First-principles data

r2SCAN with semicore states run on low-density amorphous InGaZnO4 (4.75 g/cm³), Zn atom (bonded to 4 O at 1.90 to 2.13 Å), sample 5, generated by quenching, no defect introduced (remark: such values missed their lab check; a learned potential made the glass) finished: electric quadrupole interaction constant C_Q(⁶⁷Zn) = 22.7 MHz
LAK on r2SCAN geometries run on amorphous In-Ga-Zn oxide (In:Ga:Zn = 1:1:2), Zn atom (bonded to 4 O at 1.92 to 2.05 Å), defect-free, quenched sample 1 (remark: such values missed their lab check; a learned potential made the glass) finished: electric quadrupole interaction constant C_Q(⁶⁷Zn) = 32.0 MHz